DFT results

Calculations on VNbO4 (P-421m, No. 113) with GGA-PBEsol yield a near-Fermi-level density of states (DOS, window half-width ≈ 0.4 eV) of 0.380 states/eV per atom, a spin polarization near the Fermi level of 74.91 % and a largest atomic spin magnetic moment of 1.613 μ_B. Calculations on the neutral Nb vacancy in TaNbC2 (P4/mmm, No. 123) (32-atom cell) with LDA yield a near-Fermi-level density of states (DOS, window half-width ≈ 0.4 eV) of 0.325 states/eV per atom. Calculations on Ta-site W in tantalum monophosphide (TaP) (P-6m2, No. 187) (1 in 18) with GGA-PBE yield a near-Fermi-level density of states (DOS, window half-width ≈ 0.4 eV) of 0.178 states/eV per atom. With LAK, we obtain for manganese distannide (MnSn2) (I4/mcm, No. 140) a near-Fermi-level density of states (DOS, window half-width ≈ 0.4 eV) of 0.560 states/eV per atom, a spin polarization near the Fermi level of -27.69 % and a largest atomic spin magnetic moment of 3.278 μ_B. In the lab, MnSn2 (I4/mcm) shows an ordered moment of 2.33 μB (tetragonal, for Mn, 4.2 K). Calculations on MoW3 (I4/mmm) (under +1% of biaxial strain in the (001) plane) with GGA-PBEsol yield a near-Fermi-level density of states (DOS, window half-width ≈ 0.4 eV) of 0.517 states/eV per atom. With GGA-PBEsol, we obtain for a neutral C-on-Si antisite defect (site 1 of 4) in MoSi2C3 (P3m1, No. 156) (48-atom cell) a near-Fermi-level density of states (DOS, window half-width ≈ 0.4 eV) of 0.310 states/eV per atom. With r²SCAN, we obtain for Lu substituting for Th in ThIr2 (Fd-3m) (1 in 8) a near-Fermi-level density of states (DOS, window half-width ≈ 0.4 eV) of 0.787 states/eV per atom. With MS2, we obtain for Sr2Pd4As2BiP (P4mm) a near-Fermi-level density of states (DOS, window half-width ≈ 0.4 eV) of 0.451 states/eV per atom. Calculations on NbReSi (P31m, No. 157) with GGA-PBEsol yield a near-Fermi-level density of states (DOS, window half-width ≈ 0.4 eV) of 0.581 states/eV per atom. With GGA-PBEsol, we obtain for Pd substituting for Co in fluorite-type CoSi2 (Fm-3m) (1 in 8) a near-Fermi-level density of states (DOS, window half-width ≈ 0.4 eV) of 0.320 states/eV per atom. Calculations on W substituting for Ti (next to 6 N) in Ti2CN (R-3m) (6.25% W) with r²SCAN yield a near-Fermi-level density of states (DOS, window half-width ≈ 0.4 eV) of 0.318 states/eV per atom. Calculations on Cu3AsSe4 (I-42m, No. 121) with GGA-PBE yield a near-Fermi-level density of states (DOS, window half-width ≈ 0.4 eV) of 0.448 states/eV per atom.